Calculated properties

Crystal, Space group, Method, Lowest optical phonon at the zone centre (negative if imaginary) [cm⁻¹]
V8Al, Immm, SevenNet-0 (machine-learned potential), 69.01